Calculated properties

Within r2SCAN+U, Cu2NiTiO4 in P2/m is found to have a total magnetic moment per atom of 0.00 μB/atom. Within r²SCAN, La2Co3I in P-3m1 is found to have a mean atomic volume of 23.9 Å3/atom. Within HSE06, Tl2PtCl4 in P4/mmm is found to have a theoretical electronic band gap of 2.56 eV. Within PBE, Eu2Ir3PtSi4 in P-4m2 is found to have a highest magnetic moment on any atom of 6.62 μB, a saturation magnetization of 0.00 T, an absolute spin polarisation at the Fermi level of 0.0 % and an energy advantage of parallel spin alignment over the best alternative arrangement of -17 meV per magnetic atom. Within HSE06, Li6Ca3Mg2O8 in R-3m is found to have a theoretical electronic band gap of 6.21 eV. Within r²SCAN, LiScTe2 in P-3m1 is found to have a density of 4.95 g/cm³, a ΔE vs. competing phases of 31 meV/atom and a cohesive energy of 3.90 eV per atom. Within r²SCAN, Nb2Ni7Si5 in I4/mmm is found to have a total magnetic moment per atom of 0.00 μB/atom. Within r2SCAN+rVV10, La2TeI2 in P-3m1 is found to have a density of 5.66 g/cm³, a ΔE vs. competing phases of -3 meV/atom, a cohesive energy of 4.51 eV per atom and a DOS(E_F) of 0.54 per eV per atom.